Calculated properties

Crystal  System  Functional  Effective coordination number of P  d_mean(P), bond length [Å]  Effective coordination number of O  d_mean(O), bond length [Å]
Ga-P co-doped m-Hf0.5Zr0.5O2 (P21/c), 3.12 cat% Ga and 3.12 cat% P  no applied stress, one SQS realization with cell contents Hf15Zr15GaPO64  r2SCAN+rVV10  4.0  1.557  3.2  2.086